DFT results

Compound  Space group  Case  Method  Remark  Result
clean anatase TiO<sub>2</sub> (101) slab  -  ligand transfer O* + SOCl2 → O-SOCl* + Cl*, which hands Cl to a top Ti atom (originally bonded to 5 O), simulation cell with a 1.55 nm² cross-section parallel to the surface  transition-state theory on RPBE//r2SCAN+rVV10  not checked against measurements  log10(rate/s⁻¹) per free site, from the gas at 1 Torr and 150 °C -11.9; log10(rate/s⁻¹) per free site, from the gas at 1 Torr and 250 °C -9.6; log10(rate/s⁻¹) per free site, from the gas at 1 Torr and 350 °C -7.9
amorphous In<sub>2</sub>O<sub>3</sub> (a-In<sub>2</sub>O<sub>3</sub>)  -  O atom (bonded to 3 In; 2.83 Å from the defect) (the lower in coupling of 2 such) at interstitial H (charge +1; as a hydroxyl; nearest metals In at 2.7 Å, In at 2.8 Å, In at 3.1 Å, In at 3.2 Å and In at 3.2 Å)  LAK on r2SCAN geometries  such values missed their lab check; a learned potential made the glass; includes a lasting rearrangement of the glass; the sign means little, as η is near 1  oxygen-17 quadrupolar coupling C_Q 4.91 MHz
cyclo[CH<sub>2</sub>CH<sub>2</sub>CH<sub>2</sub>CHCH<sub>2</sub>CH<sub>2</sub>CHCH] surface species on iridium (211)  -  -  rev-vdW-DF2  this method missed its lab check  E<sub>form</sub> using CH<sub>4</sub> gas and H<sub>2</sub> gas as references 4.90 eV
non-crystalline SiO<sub>2</sub> with 4.1 surface OH groups per square nanometer  -  reaction O-H* + MoO2Cl2 → O-MoO2Cl* + HCl at a full inhibitor layer of CF3COOH (bound by CF3COOH + OH* → C2O2F3* + H2O; 3.4 per nm²), less one molecule per cell,, cell footprint 1.45 nm²  rev-vdW-DF2//r2SCAN+rVV10  not checked against measurements; one patch of a glass that a learned potential made; the slab has a lower form  transition-state level, with the zero of energy at the separated reactants 0.55 eV; activation barrier relative to the adsorbed state 1.11 eV; ΔE, separated reactants → adsorbed products 0.01 eV; overall reaction energy, separated reactants to separated products 0.34 eV
IrAl  Pm-3m  free-standing 1.05 nm thick (100) film, 7 atomic layers, both faces Al-terminated  RPBE on rescaled r2SCAN geometries  -  max. site magnetic moment 0.14 μ_B; lowest signed atom-resolved magnetic moment (positive along the largest moment) 0.00 μ_B; sum of local magnetic moments per 7-atom cell 0.51 μ_B
NiSi  Pnma  MnP-type, b < a < c, uniaxial tension along [011], all other stress components relaxed  RPBE  the same calculation in r2SCAN missed its lab check; the functionals may not fail in the same way; not well converged with the k-mesh, so an early peak may not be real  theoretical tensile strength, taken at the first true-stress peak 8.55 GPa
amorphous In-Ga-Zn-O (In:Ga:Zn = 1:1:4)  -  H atom (neighbours Zn at 1.70 Å (which has 3 O), Zn at 1.79 Å (4 O); nearest O at 2.73 and 2.92 Å) at an O vacancy holding one H (charge +1; as H on metal; the missing O was bonded to 4 Zn; nearest metals Zn at 1.9 Å, Zn at 2.1 Å, Zn at 2.4 Å, Zn at 2.8 Å and Zn at 2.9 Å)  HSE06 on r2SCAN geometries  such values missed their lab check, which had only other elements; a learned potential made the glass  C_Q (e²qQ/h) of ²H 0.039 MHz; EFG asymmetry parameter η 0.83
the reaction C2H6* → C2H5* + H* on N/Ti-terminated TiN(100)  -  -  rev-vdW-DF2  not checked against measurements  reaction energy at infinite separation of the adsorbed species 1.06 eV